DFT results

## C16H13BrO [P-1]
r2SCAN+rVV10 results
m*_h (6° off [110]): 30 mₑ
m*_h (10° off [1−10]): 37 mₑ